Calculated properties

crystal	system	method	remark	result
HfO2 (amorphous, 6.7 surface F per nm²)	HfCl4 adsorbed on a full inhibitor layer of aniline (bound by aniline → aniline*; 3.3 per nm²), supercell area of 1.19 nm²	transition-state theory on optB88-vdW//r2SCAN+rVV10	not checked against measurements; one patch of a glass that a learned potential made; the slab has a lower form; with estimated vibrations	Arrhenius activation energy E_a,des for desorption of the intact molecule, T = 250 °C 0.57 eV; decadic logarithm of the molecular desorption rate constant in s⁻¹ at 150 °C 9.6; decadic logarithm of the molecular desorption rate constant in s⁻¹ at 250 °C 10.9; decadic logarithm of the molecular desorption rate constant in s⁻¹ at 350 °C 11.8
bare Ru(0001) surface	reaction [C6H5N]H* + Rh(acac)3 → [C6H5N]Rh(acac)2* + Hacac (Rh(acac)3 = tris(acetylacetonato)rhodium) at a full inhibitor layer of aniline (bound by aniline → C6H6N* + ½ H2; 1.9 per nm²), in-plane cell area 1.57 nm², pressure of the gas 10 Pa	transition-state theory on rev-vdW-DF2//r2SCAN+rVV10	not checked against measurements; the top may be a constrained point on the way into the layer; with estimated vibrations	log10 of the first-order rate constant for reaction of the adsorbed species, in s⁻¹, at 250 °C -2.7